First-principles data

crystal; space group; system; theory; result
LaAu₃F₁₂; R3̄c; (101̄4) face, terminated by F (out of AuF₂), with F, AuF (out of AuF₂) and F beneath; r²SCAN; "occupied surface-state level above the bulk VBM 0.36 eV; depth of empty surface states below the conduction band minimum 0.22 eV; mean tensile surface stress (τ11 + τ22)/2 0.3 N/m"
Cs₃B₆H₁₂Se₄Br; P6₃mc; (112̄0) face, terminated by 2 H, with Cs beneath; r²SCAN; "occupied surface-state level above the bulk VBM 0.71 eV; depth of empty surface states below the conduction band minimum 0.88 eV; mean tensile surface stress (τ11 + τ22)/2 0.0 N/m"
Ba2SiSe4; P21/m; (001) surface, ending in Ba over Se; r2SCAN+rVV10; "occupied surface-state level above the bulk VBM 0.20 eV; mean tensile surface stress (τ11 + τ22)/2 0.4 N/m"
In₆MoO₁₂; R3̄; (0001) face, terminated by 3 O, with 3 O and 3 In beneath; r²SCAN; "occupied surface-state level above the bulk VBM 0.13 eV; depth of empty surface states below the conduction band minimum 0.18 eV; mean tensile surface stress (τ11 + τ22)/2 2.8 N/m"
BaAu2Se2; I41/amd; (110) surface, ending in half a plane of Au over BaSe2; r2SCAN+rVV10; "occupied surface-state level above the bulk VBM 0.28 eV; mean tensile surface stress (τ11 + τ22)/2 1.0 N/m"
Sr10(PO4)6S; P-3; (01-11) surface, ending in O over Sr and O; r²SCAN; "occupied surface-state level above the bulk VBM 0.23 eV; depth of empty surface states below the conduction band minimum 0.60 eV; mean tensile surface stress (τ11 + τ22)/2 -0.1 N/m"
SrMg₂V₂O₈; I4₁cd; (110) face, terminated by a half-occupied layer of O, with O (out of MgV₂O₄), MgV₂O₃ (out of MgV₂O₄), a half-occupied layer of O and O beneath; r²SCAN; "occupied surface-state level above the bulk VBM 1.61 eV; mean tensile surface stress (τ11 + τ22)/2 0.2 N/m"
Lu2Si2O7; C2/m; (010) surface, ending in Lu over 2 O; r²SCAN; "occupied surface-state level above the bulk VBM 0.39 eV; depth of empty surface states below the conduction band minimum 0.65 eV; mean tensile surface stress (τ11 + τ22)/2 0.5 N/m"
YAM (Y₄Al₂O₉); -; (001) face, O-terminated, with O and Y beneath; r²SCAN; "occupied surface-state level above the bulk VBM 1.13 eV; depth of empty surface states below the conduction band minimum 1.24 eV; mean tensile surface stress (τ11 + τ22)/2 1.2 N/m"
Mg₂OSe; Pmmn; (010) face, Mg₂OSe-terminated, with Mg₂OSe beneath; r²SCAN; "occupied surface-state level above the bulk VBM 0.67 eV; depth of empty surface states below the conduction band minimum 1.05 eV; mean tensile surface stress (τ11 + τ22)/2 2.0 N/m"
Ca₅MnO₆; C2/m; (511̄) face, Ca₅MnO₆-terminated, with Ca₅MnO₆ beneath; r2SCAN+U; "occupied surface-state level above the bulk VBM 0.15 eV; depth of empty surface states below the conduction band minimum 0.74 eV; mean tensile surface stress (τ11 + τ22)/2 2.2 N/m"
nitratine (NaNO₃); -; (101̄1) face, terminated by a half-occupied layer of NaO₂, with NO beneath; r²SCAN; "occupied surface-state level above the bulk VBM 0.23 eV; mean tensile surface stress (τ11 + τ22)/2 0.0 N/m"
CuSbS₃; R3̄; (112̄0) face, S-terminated, with 2 S and Cu₂Sb₂ beneath; r2SCAN+rVV10; "occupied surface-state level above the bulk VBM 0.39 eV; mean tensile surface stress (τ11 + τ22)/2 0.0 N/m"
BaTi₂O₅; Pnma; (100) face, Ba-terminated, with O and O beneath; r²SCAN; "occupied surface-state level above the bulk VBM 0.13 eV; mean tensile surface stress (τ11 + τ22)/2 -0.3 N/m"
Cs₃SbS₄·H₂O; P2₁/c; (010) face, terminated by a half-occupied layer of S, with Cs, Cs, H, Cs, HO, 3 S, Sb, Sb, 3 S, HO, Cs, H, Cs, Cs and 2 S beneath; r2SCAN+rVV10; "occupied surface-state level above the bulk VBM 0.29 eV; mean tensile surface stress (τ11 + τ22)/2 0.3 N/m"
Gd₂WO₆; P2₁2₁2₁; (120) face, terminated by 2 O, with O beneath; r²SCAN; "occupied surface-state level above the bulk VBM 0.74 eV; mean tensile surface stress (τ11 + τ22)/2 1.4 N/m"
NiPdF₆; R3̄; (0001) face, terminated by a half-occupied layer of Ni, with 3 F beneath; r2SCAN+U; "occupied surface-state level above the bulk VBM 1.12 eV; mean tensile surface stress (τ11 + τ22)/2 -1.5 N/m"
rhombohedral YOF; R3̄m; (011̄2) face, OF-terminated, with Y beneath; r²SCAN; "occupied surface-state level above the bulk VBM 0.26 eV; mean tensile surface stress (τ11 + τ22)/2 2.5 N/m"
CaNiP₂O₇; P1̄; (001) face, terminated by 2 O, with O beneath; r2SCAN+U; "occupied surface-state level above the bulk VBM 0.36 eV; mean tensile surface stress (τ11 + τ22)/2 1.7 N/m"
Ta₂O₅; Pmma; (203) face, terminated by 2 O, with TaO₂ beneath; r²SCAN; "occupied surface-state level above the bulk VBM 0.67 eV; depth of empty surface states below the conduction band minimum 0.20 eV; mean tensile surface stress (τ11 + τ22)/2 3.9 N/m"
Ba₃Y₂WO₉; P3̄m1; (101̄0) face, terminated by a half-occupied layer of O, with BaY beneath; r²SCAN; "occupied surface-state level above the bulk VBM 0.11 eV; mean tensile surface stress (τ11 + τ22)/2 1.3 N/m"
Ba3BiRu2O9; C2/c; (001) surface, ending in half a plane of Bi over O; r²SCAN; "occupied surface-state level above the bulk VBM 0.19 eV; mean tensile surface stress (τ11 + τ22)/2 0.9 N/m"
Ag2InGaO4; P-3m1; (10-10) surface, ending in AgO2 over InGa; r²SCAN; "occupied surface-state level above the bulk VBM 0.20 eV; mean tensile surface stress (τ11 + τ22)/2 1.8 N/m"
Hf(SeO₃)₂; P2₁/c; (102̄) face, terminated by a half-occupied layer of HfSe₂, with O beneath; r²SCAN; "occupied surface-state level above the bulk VBM 0.61 eV; mean tensile surface stress (τ11 + τ22)/2 0.5 N/m"